Calculated properties

formula & symmetry & theory & density of states within about 0.2 eV of the Fermi level [states/eV per atom] \\
\hline
Ti₃Pd & Cmcm, #63 & optPBE-vdW & 1.369 \\